W3Mo2 [C2/m], -2% isotropic strain within the (010) plane by PET-OMAD-S (machine-learned potential) => ΔE vs. the undeformed cell 17.38 meV per atom, average of the two in-plane principal stresses (tension taken as positive) -9.347 GPa
CaZrTa2O8 [C2], (100) biaxial strain, ε_∥ = -1.5%, ε_⊥ = 0 by MACE-MPA-0 (machine-learned potential) => ΔE vs. the undeformed cell 6.784 meV per atom, average of the two in-plane principal stresses (tension taken as positive) -6.151 GPa
TiSi3O8 [C2/m], +2.25% isotropic strain within the (010) plane by rigid-ion Morse (force field) => ΔE vs. the undeformed cell 9.975 meV per atom, average of the two in-plane principal stresses (tension taken as positive) 7.581 GPa
LiBeP [P4/nmm], +0.5% isotropic strain within the (001) plane by PET-OMAD-S (machine-learned potential) => ΔE vs. the undeformed cell 0.323 meV per atom, average of the two in-plane principal stresses (tension taken as positive) 0.805 GPa
BiSbS2I2 [Pmn2_1], +1.5% axial strain in the [100] direction by PBE+D3(BJ) => ΔE vs. the undeformed cell 0.956 meV per atom, tension-positive uniaxial stress 0.693 GPa
Pb2HfSnO6 [Pmm2], +2% isotropic strain within the (010) plane by r2SCAN meta-GGA => ΔE vs. the undeformed cell 8.371 meV per atom, average of the two in-plane principal stresses (tension taken as positive) 4.895 GPa
MoWS2Te2 [P-6m2], -0.75% isotropic strain within the (0001) plane by PBE+D3(BJ) => ΔE vs. the undeformed cell 1.777 meV per atom, average of the two in-plane principal stresses (tension taken as positive) -1.774 GPa
AgF [Pm-3m], +2% biaxial strain in the (001) plane, other dimensions held by DFT (PBE) => ΔE vs. the undeformed cell 4.417 meV per atom, average of the two in-plane principal stresses (tension taken as positive) 2.929 GPa
Ge3Si5 [P3m1], +5.4% shear strain between [1-100] and [11-20] by GFN1-xTB (tight binding) => ΔE vs. the undeformed cell 8.842 meV per atom, τ 2.249 GPa
Cd3SeTe2 [C222], (100) biaxial strain, ε_∥ = -4.5%, ε_⊥ = 0 by DFT (PBE) => ΔE vs. the undeformed cell 43.65 meV per atom, average of the two in-plane principal stresses (tension taken as positive) -5.599 GPa
In2GaAlO6 [P-6m2], +3% uniaxial strain along [0001] by MACE-MPA-0 (machine-learned potential) => ΔE vs. the undeformed cell 6.569 meV per atom, tension-positive uniaxial stress 6.033 GPa
CsSnBr2I [Amm2], -1% axial strain in the [001] direction by DFT (PBEsol) => ΔE vs. the undeformed cell 0.286 meV per atom, tension-positive uniaxial stress -0.219 GPa
MnCoPt6 [P4/mmm], +2.25% shear, axes [001] and [100] by PET-OMat-S (machine-learned potential) => ΔE vs. the undeformed cell 2.334 meV per atom, τ 2.230 GPa
SrCaTi2O6 [I-42m], uniaxially strained by +1% along [110], zero transverse strain by CHGNet 0.3.0 (machine-learned potential) => ΔE vs. the undeformed cell 0.648 meV per atom, tension-positive uniaxial stress 2.352 GPa
GaAl3O6 [R3], (0001) biaxial strain, ε_∥ = +2.4%, ε_⊥ = 0 by CHGNet 0.3.0 (machine-learned potential) => ΔE vs. the undeformed cell 15.64 meV per atom, average of the two in-plane principal stresses (tension taken as positive) 11.19 GPa
BaSrZr2O6 [P4/mmm], +0.8% axial strain in the [100] direction by rigid-ion Morse (force field) => ΔE vs. the undeformed cell 1.015 meV per atom, tension-positive uniaxial stress 2.744 GPa